Calculated properties

At the PET-OMAD-S (machine-learned potential) level, the (11-20) surface of B2CS in R3m (8.7 Å film) shows a surface energy of 1.19 J/m2.

At the r2SCAN meta-GGA level, orthorhombic TaW$_2$ (001) in Fmmm, no. 69 (20.3 Å film) (remark: doubtful: it includes the strain energy of another functional's geometry) shows a surface energy of 3.47 J/m2.